harmonic transition-state theory on optB88-vdW//rev-vdW-DF2 run on Si2H6* → SiH3SiH2* + H* on Mo(110) precovered with 7.1 F/nm², slab area 1.12 × 10⁻¹⁴ cm² per cell (remark: the same calculation in rev-vdW-DF2 missed its lab check on clean surfaces' barriers; the barrier may be far too high, as the path may not begin at the reactant's lowest pose; the layer rearranges into a higher form than its reference, and a lower one may exist) finished: log10 of the reaction probability per collision from the gas (300 °C, if the layer doesn't block it) = 0.0
harmonic transition-state theory on r²SCAN+rVV10//rev-vdW-DF2 run on surface reaction *HF → *F + *H on the Rh(111) surface already carrying 13.9 fluorine atoms per nm², slab area 1.01 × 10⁻¹⁴ cm² per cell (remark: the same calculation in rev-vdW-DF2 missed its lab check on clean surfaces' barriers; the slab's lower magnetic state isn't used) finished: log10 of the reaction probability per collision from the gas (300 °C, if the layer doesn't block it) = -18.9